First-principles data

compound & symmetry & method & theoretical band gap with spin-orbit coupling [eV] \\
\hline
monoclinic Ca$_{2}$AuP$_{2}$ & C2/m & DFT-HSE06 & 0.00 \\
cubic ScMgRhIr & F$\bar{4}$3m & DFT-r2SCAN & 0.00 \\
tetragonal MoPt$_{6}$In & P4/mmm & DFT-r2SCAN & 0.00 \\
rhombohedral LiSnAs & R$\bar{3}$m & DFT-HSE06 & 0.00 \\